Calculated properties

r²SCAN+rVV10 predicts that perovskite BaZrO₃ with 2 Bi substituting for Ba and 1 Ba vacancy per 8 formula units (energetically most favorable arrangement found, stress-free cell (P4mm)) (remark: not checked against measurements) has an effective coordination number (ECoN) of Bi of 4.1, a maximum Bi displacement from the ideal position of 0.83 Å, an average Zr bond length of 2.094 Å, a shortest bond distance involving zirconium of 2.008 Å, an effective coordination number (ECoN) of Zr of 5.8 and a maximum Zr displacement from the ideal position of 0.15 Å.